First-principles data

r²SCAN with HSE06 band edges gives a calcium vacancy defect (VCa) in CaZnO₂ in Pna2₁ a unpaired electrons (charge +3) of 1, a unpaired electrons (charge +1) of 1, a unpaired electrons (charge 0) of 0.00, a unpaired electrons (charge -1) of 1 and a unpaired electrons (charge -2) of 0.00.